Simulation summary

Formula & Symmetry & Case & Method & Average volume per atom [Å³ per atom] \\
\hline
orthorhombic GaAlO$_{3}$ & Pmn2$_{1}$ & ε$_{biax}$ = +1% in the (001) plane & MACE-MPA-0 (machine-learned potential) & 15.1 \\